At the Boltzmann equation in the hybrid HSE06 level, Ca2Sn3O8 (R-3m) (temperature: 300) shows a Tr(κ_ph)/3 at 300 K at the HSE06 level of 14.7 W/(m·K), a HSE06-BTE phonon thermal conductivity at 300 K, minimised over all directions of 9.54 W/(m·K), a ratio of maximum to minimum directional lattice thermal conductivity at 300 K from the Boltzmann transport equation with HSE06 of 1.81, a mode-averaged relative phonon linewidth ⟨Γ/ω⟩ (HSE06 + BTE, 300 K) of 1.08 % and an off-diagonal share of the lattice thermal conductivity at 300 K in an HSE06 BTE calculation of 2.21 %.